According to r2SCAN, Al$_2$AuLaPd (#129) has a calculated E$_g$^SOC of 0.00 eV.
According to r2SCAN, B$_2$MnTa$_2$ (#71) has a calculated E$_g$^SOC of 0.00 eV.
At the HSE06 level, Ag$_3$Ba$_2$BiSb$_4$ (#115) shows a calculated E$_g$^SOC of 0.00 eV.
At the r2SCAN level, AlAu$_{14}$Cu (#38) shows a calculated E$_g$^SOC of 0.00 eV.
At the r²SCAN+rVV10 level, Ge$_2$NpSe$_6$Tl$_3$ (#12) shows a calculated E$_g$^SOC of 0.00 eV.
According to r2SCAN, HNiSiTh (#156) has a calculated E$_g$^SOC of 0.00 eV.
At the r2SCAN level, Ta8Mn (I4/mmm) shows a calculated E$_g$^SOC of 0.00 eV.
According to r²SCAN+rVV10, BiPr$_2$ (#139) (remark: 4f levels left out) has a calculated E$_g$^SOC of 0.00 eV.
According to r2SCAN, GePt$_8$Sr$_3$ (#160) has a calculated E$_g$^SOC of 0.00 eV.
According to r2SCAN, Au$_4$Bi$_3$Ge$_2$ (#2) has a calculated E$_g$^SOC of 0.00 eV.
At the r2SCAN level, Ca$_3$In$_2$Sn$_4$ (#12) shows a calculated E$_g$^SOC of 0.00 eV.
At the r2SCAN level, Co$_2$Ge$_2$PdPt (#99) shows a calculated E$_g$^SOC of 0.00 eV.
According to r2SCAN, AsAu$_3$Sn$_4$ (#65) has a calculated E$_g$^SOC of 0.00 eV.
At the r2SCAN level, CaPd6Sb4 (P-6m2) shows a calculated E$_g$^SOC of 0.00 eV.
At the r2SCAN level, Cr$_2$Pt$_9$Zn (#123) shows a calculated E$_g$^SOC of 0.00 eV.
At the r2SCAN level, CoHf$_2$Pd (#12) shows a calculated E$_g$^SOC of 0.00 eV.